Sr4PI5 (C2/m, monoclinic)
functional: r2SCAN+rVV10
net magnetization: 0.00 μB per atom

DyAgSe2 (I41md, tetragonal)
functional: HSE
remark: 4f moments left out
net magnetization: 0.00 μB per atom

α-silver vanadium trioxide
functional: r²SCAN
formation energy per atom: -1.86 eV atom⁻¹

TaPd2Cu (Pmmn, orthorhombic), He_{i} center
functional: r²SCAN
remark: in a cell of 16 atoms
binding energy of a single interstitial He atom: -3.91 eV
excess volume of the cell with one added He atom over the pristine cell: 9.1 Å^3

MgTeO4 (P2/c)
functional: r2SCAN+rVV10
formation energy per atom: -1.84 eV atom⁻¹

Ni2PtGa (P4/mmm, tetragonal)
functional: r²SCAN
maximum local moment m_max: 0.51 Bohr magnetons
magnetization: 0.22 T
modulus of the electron spin polarization P(E_F): 55 %
energy change from FM to the most stable non-FM ordering: 37 meV per magnetic atom

ZrFe3Ge2 (Pmmn, orthorhombic)
functional: r²SCAN
bulk modulus: 134 GPa

Zr2Ru (P4/mmm, tetragonal)
functional: r²SCAN
elongation of the equilibrium crystal shape: 1
flatness of the Wulff construction: 1.13
proportion of the equilibrium particle surface occupied by the dominant facet type: 41 %
average surface energy γ_avg of the Wulff particle: 1.893 J/m^2
energy of formation for a particle 5 nanometres in size: -0.168 eV atom⁻¹
sphericity of the equilibrium crystal shape: 0.94

ScZrMnCo3 (R3m, rhombohedral), (10-11) surface
functional: r²SCAN
surface formation energy: 2.19 J/m^2

DyAgTe2 (P-421m, tetragonal)
functional: r²SCAN
density ρ: 7.35 g/cm3
decomposition energy ΔE_d (compound minus competing phases): 3 meV/atom
experiment: density 7.5 g/cm³ (tetragonal, AgGdTe2 type, X-ray)

Rb3AlO3 (C2/m, monoclinic)
functional: r²SCAN
remark: no self-trapped carrier was found
energy gain on self-trapping of an excess electron: 0.00 eV

CrIrO4 (Cmmm), double counting: following, kelvin: 1000
functional: r2SCAN+DMFT at 1000 K, paramagnetic
paramagnetic DMFT band gap: 0.0 eV
largest long-lived local moment of the paramagnet along a single axis from dynamical mean-field theory: 2.64 Bohr magnetons
largest instantaneous local magnetic moment along one axis from DMFT: 2.90 Bohr magnetons

Cu2CdSiTe2S2 (Fmm2)
functional: r²SCAN
net magnetization: 0.00 μB per atom

ZrTi3In2N2 (P3m1, trigonal), (0001) surface
functional: r²SCAN
surface formation energy: 1.88 J/m^2

Sr3Cu2O5 (Immm, orthorhombic)
functional: r²SCAN
shear elastic modulus: 65 GPa
elastic modulus: 163 GPa

Cu23Ag17 (P1, triclinic)
functional: r²SCAN
shear elastic modulus: 30 GPa
elastic modulus: 83 GPa

SrAg3Sb2 (C2/m, monoclinic), Va_{Sr}[0] center, at the Sr-rich extreme
functional: r²SCAN
E_f: 3.19 eV

BaSrHfSnO6 (F-43m, cubic)
functional: r²SCAN
density ρ: 7.33 g/cm3
decomposition energy ΔE_d (compound minus competing phases): 19 meV/atom
atomisation energy per atom: 6.11 eV atom⁻¹

Sc2ZrN (Immm, orthorhombic), Va_{N}[0] center, at the N-rich extreme
functional: r²SCAN
E_f: 4.51 eV

RhAg24Sn7 (Imm2, orthorhombic)
functional: r²SCAN
density ρ: 9.89 g/cm3
decomposition energy ΔE_d (compound minus competing phases): 83 meV/atom
atomisation energy per atom: 2.99 eV atom⁻¹
N(E_F): 0.31 per eV per atom

Sr2CrO4 (I4/mmm, tetragonal)
functional: r2SCAN+U
net magnetization: 0.00 μB per atom

Cu3NbSe2S2 (Cmm2, orthorhombic)
functional: r²SCAN
bulk modulus: 41 GPa

BaSnSb2 (P21/m, monoclinic)
functional: r2SCAN+rVV10
formation energy per atom: -0.67 eV atom⁻¹

MgZnO2 (Pnma, orthorhombic)
functional: HSE
calculated energy gap: 2.98 eV
experiment: Mg0.5Zn0.5O (alloy): band gap 4.5 eV (film, metastable solid solution)

delafossite copper scandium oxide (R-3m, rhombohedral)
functional: HSE
net magnetization: 0.00 μB per atom

NaNdPdO3 (C2/m, monoclinic)
functional: r²SCAN
density ρ: 6.45 g/cm3
decomposition energy ΔE_d (compound minus competing phases): 40 meV/atom

V2Mn4Al3 (P-3m1, trigonal)
functional: r²SCAN
density ρ: 5.32 g/cm3
decomposition energy ΔE_d (compound minus competing phases): 15 meV/atom
atomisation energy per atom: 4.01 eV atom⁻¹
N(E_F): 0.44 per eV per atom

MnIr4Ga3 (Pmmm), (112) surface
functional: r²SCAN
surface formation energy: 1.74 J/m^2

Ta4CoC2 (Cmcm)
functional: r²SCAN
maximum local moment m_max: 1.06 Bohr magnetons
magnetization: 0.00 T
modulus of the electron spin polarization P(E_F): 0.00 %
energy change from FM to the most stable non-FM ordering: -10 meV per magnetic atom

Sc2Mn12Si7 (P-6)
functional: r²SCAN
remark: the magnetic order is undecided
maximum local moment m_max: 3.34 Bohr magnetons
magnetization: 0.03 T
modulus of the electron spin polarization P(E_F): 10 %
energy change from FM to the most stable non-FM ordering: -6 meV per magnetic atom

Si2ON2 (disilicon dinitride oxide) (Cmc21, orthorhombic)
functional: HSE
calculated min. direct gap: 6.68 eV

Cu2MoO4 (Fddd, orthorhombic)
functional: r²SCAN
electron polaron level below the CBM: 0.75 eV
energy gain on self-trapping of an excess electron: 0.21 eV
energy gain from electron self-localization on a metal or metalloid atom: 0.21 eV